Computed values

detailed balance with unit sticking on rev-vdW-DF2 run on C₂H₄ adsorbed on the Ir(100) surface (remark: this method missed its lab check on binding energies) finished: desorption rate constant at 200 °C, log10(k/s⁻¹) = -0.7, desorption rate constant at 300 °C, log10(k/s⁻¹) = 2.3, desorption rate constant at 400 °C, log10(k/s⁻¹) = 4.4
G0W0@ωB97X-D3(BJ)//ωB97X-D3(BJ) run on gaseous [GaBr3]2, name: gallium tribromide dimer finished: binding energy of occupied level 1, counted from the highest, with levels of like energy grouped = 10.9 eV
HSE06 on r2SCAN geometries run on cubic BN (F-43m) doped with Zn on 1.56% of the B sites (1.3×10²¹ cm⁻³), periodic dopants in charge state q = 0, undoped lattice parameters from r2SCAN, w/o SOC (remark: not checked against measurements; its carriers are neither clearly free nor bound; the valence band edge is ill-defined) finished: shift due to doping of the lowest-energy minority-spin level arising from the splitting of the valence band maximum (VBM) = -0.259 eV, minority-spin spectral weight carried by the lowest level arising from the splitting of the valence band maximum (VBM) = 61 %, ΔE_VBM (doped − undoped, 2nd-lowest sublevel, minority spin) = 0.614 eV, spectral weight of the second-lowest-energy component of the split valence band maximum in the minority-spin channel = 36 %
r2SCAN on r2SCAN+rVV10 geometries run on hydroxylated (0001) surface of α-Al₂O₃ with a bridging OH density of 15.3 nm⁻², C atom (in C10H14IrO4; bonded to 3 H and C; C-C 1.50 Å; one of 2 alike) of the adsorbed product of the step O-H* + Ir(acac)3 → O-Ir(acac)2* + Hacac, adsorbate coverage of 0.73 per nm² (remark: the product may have lower forms) finished: ground-state Bader charge of C = -0.01 e, final-state partial charge on C from Bader analysis, including the charge of the core hole = -1.13 e, Bader electron gain ΔN of the adsorbate in response to core ionization (overestimates the transferred charge) = 0.15
LDA on r2SCAN+rVV10 geometries run on a shorted capacitor of tetragonal (P4mm) PbTiO3 (001) between Pt(001) electrodes, 17 cation planes thick, ending in PbO, fcc Pt strained to fit the film, abrupt single-domain model, with Ba in place of all the outermost cations at its top interface (remark: not checked against measurements; carriers spilled into the film in r2SCAN+rVV10, so barriers and fields reflect a pinned band edge, not the interface) finished: ferroelectric modulation of the two-interface mean electron barrier (P↑ minus P↓) = -0.58 eV
PBEsol run on cubic diamond (C), Te_C, q = +1, spin S = 1/2 (remark: from a small supercell, whose images affect the defect strongly) finished: Te self-force constant along the softest principal axis = 44.2 eV/Å², Te self-force constant in the principal direction of intermediate stiffness = 54.9 eV/Å², on-site spring constant k_max of tellurium in the direction of greatest stiffness = 56.3 eV/Å²
r2SCAN+rVV10 run on initially bare hexagonal La₂O₃(0001) after adsorption of 3.3 HF per nm², surface unit cell of 1.20 nm² (remark: a rebuilt layer, which a real surface needn't reach) finished: surface-modification-induced change in vacuum level relative to the electrostatic potential at the slab center = -1.27 eV
HSE06 on r2SCAN geometries run on amorphous In-Ga-Zn oxide (In:Ga:Zn = 10:1:1), In atom (bonded to 5 O; 3.21 Å from the defect) at an O vacancy holding one H (charge +1; as H on metal; the missing O was bonded to 2 In and 1 Ga; nearest metals In at 1.8 Å, In at 2.2 Å, Ga at 2.8 Å, In at 3.2 Å and In at 3.6 Å) (remark: such values missed their lab check, which had only other elements; a learned potential made the glass) finished: QCC C_Q for In-115 = -237 MHz
rev-vdW-DF2 run on hydroxylated wurtzite ZnO(0001), with 5.6 bridging OH per nm², ordered monolayer of the silanetriol C6H8O3Si (O-H* + R-Si(OH)3 → O-Si(OH)2R* + H2O, R = phenyl), molecules packed at 3.7 per nm², 2 to a cell (remark: this kind of calculation missed its lab check; the polar slab has an unscreened field; such tilts were far too large; the silanes aren't cross-linked; protons moved, so the layer isn't quite the equation's product; includes a rearrangement of the surface) finished: tail tilt ⟨θ⟩ from the surface normal = 17 degrees
PBEsol ΔSCF on HSE06 geometries run on amorphous ZrO₂ on an amorphous SiO₂ substrate, Si atom (bonded to 4 O at 1.57 to 1.73 Å; 2.2 Å from the defect's centre; 1.5 Å into the amorphous SiO2 from the interface) at an O vacancy (charge +2; 3.1 Å into the amorphous SiO2 from the interface) in a stack (remark: atoms' shifts narrowly missed their lab check; one small model of the interface; the frozen core made Si's shifts 12% too large in test molecules; not converged with the cell's size) finished: Si 2p core-electron binding energy shift (ΔCEBE), zeroed at the interior average of the amorphous SiO₂ film without the defect = 0.48 eV, silicon 2p chemical shift excluding final-state screening, referred to the average photoemission line inside the amorphous SiO₂ film without the defect = 0.73 eV
LC-ωPBE-D3(BJ)/SMD//B3LYP-D4 run on the aqueous cleavage of the Si-O bond of Si(OSiH3)3-OSiH3 (a cluster model of SiO2) by HO2⁻ (keeping its O-O bond), 3 further explicit waters, etchant at 1 mol/L, associative path (remark: this method missed its lab check) finished: overall free-energy barrier ΔG‡ (25 °C, largest climb from the reactants or any earlier minimum) = 62.3 kJ/mol, log10(k_Eyring/s⁻¹) per bond at 25 °C with 1 mol/L etchant = 1.9
r²SCAN run on gallium vacancy near the interface of SiO₂ with the two polar faces of GaN, 3.9 Å into the GaN from interface 2, the N face, (000-1), of GaN against SiO2, at a site bonded to 4 N, Fermi level at the VBM of GaN, against α-Ga (remark: one site in one model; the defect moves or rebonds away from this site; not converged with the cell's size; an unsure charge correction; not checked against measurements) finished: formation energy of the +4 charge state = 6.48 eV, formation energy of the +3 charge state = 6.12 eV
PBEsol run on amorphous SiO₂ with 4.1 OH/nm², band of the C-C stretch of CH2 bonded to C and Si (mixed with the C-C stretch of CH3 bonded to C; rock of CH3 bonded to C; one mode per cell) at the reacting site after the step O-H* + O-Si(nPr)Cl2* → (O)2Si(nPr)Cl* + HCl (earlier: Si(nPr)Cl3 binds at O-H and loses Cl as HCl), 1.5 nm² supercell (remark: one small patch, and a learned potential made the glass; the product may have lower forms) finished: average interatomic distance in the bonds that stretch = 1.531 Å
DD-PBE0 on r2SCAN geometries run on extra Mo atom in densified amorphous SiO₂, charge state 0, averaged over the lowest-energy site in each cell (remark: not checked against measurements; the glass is a bond-switching model) finished: incorporation energy relative to an isolated Mo atom = -0.58 eV
PBEsol ΔSCF on r2SCAN+rVV10 geometries run on bare monoclinic HfO2(001), surface Hf atom (bonded to 4 O, and to 2 Cl of the adsorbate; 0.8 Å below the adsorbate-free surface's top heavy atom) beside intact adsorbed HfCl4, coverage 0.95 per nm² (remark: its lab check passed, but had no case like this; the surface is metastable, as it has a lower form; partly dissociated, with a bond stretched by over 18%; a bond of the surface opens; less sure for a transition metal in a compound) finished: ΔEB(Hf 4f7/2) relative to the substrate line = 0.28 eV
r2SCAN+rVV10 run on HfCp(NMe2)3 adsorbed on bare C54-TiSi2(001), molecular adsorption, coverage 0.64 nm⁻² (remark: partly dissociated, with a bond stretched by over 18%; the thin slab distorts; the surface is metastable, as it has a lower form; at best metastable, as a reacted form is lower in r2SCAN+rVV10) finished: slab deformation energy = 1.33 eV, molecular deformation energy on adsorption = 5.00 eV, adsorbate-slab interaction energy, excluding deformation energies = -8.48 eV